DFT results

Compound	Symmetry	Functional	Average DOS within approximately ±0.2 eV of the Fermi level [states/eV per atom]	G_VRH [GPa]	Aggregate Young's modulus Y (VRH) [GPa]	c11 [GPa]	c12 [GPa]	c13 [GPa]
HfNiGe2	P4/nmm	hybrid DFT (HSE06)	0.373	73.40	186.0	214.3	75.46	104.2